Simulation summary

baddeleyite-type hafnium dioxide, Li_i–Sn_Hf pair, charge +1, atom: O with 1 Li at 2.02 Å, 1 Sn at 2.15 Å and 3 Hf at 2.25 to 2.37 Å, 2.0 Å from the defect by DFT-r2SCAN -> ground-state Bader charge of O -1.37 e, shift in the QTAIM atomic charge of O from its value in the defect-free crystal -0.02 e
amorphous Ga-Zn-O with Ga:Zn = 1:2, Ga atom (bonded to 6 O at 1.90 to 2.30 Å), defect-free quenched configuration #5 by r2SCAN with semicore states (remark: such values missed their lab check; a learned potential made the glass) -> nuclear quadrupole coupling constant C_Q of ⁷¹Ga -17.9 MHz
an extra Be atom in amorphous TiSi, relaxed from the largest voids, mean over sites by RPBE on r2SCAN geometries (remark: not checked against measurements; a learned potential made the glass) -> formation energy in the Be-rich limit (bulk Be reference) 0.00 eV
Si–N bond-breaking reaction of Si(NHSiH3)(NH2)2-NH2 (a cluster representing silicon nitride) with HF and H3PO4 in water, 3 more waters included explicitly, 1 mol dm⁻³ etchant with its components already associated, proceeds associatively by r2SCAN-D4/SMD//B3LYP-D4 (remark: this method missed its lab check; the change with temperature is unreliable; ωB97M-V's Si-N barriers are far below those from measured etch rates) -> log10 of the pseudo-first-order Eyring rate constant per bond in s⁻¹ at 80 °C and 1 mol/L preassociated etchant 1.4, log10 of the pseudo-first-order Eyring rate constant per bond in s⁻¹ at 160 °C and 1 mol/L preassociated etchant 3.7